Calculated properties

LDA gives KReBr6 (R-3) ((0001)-plane biaxial strain: -2%) a net spin moment of 0.25 μB/atom.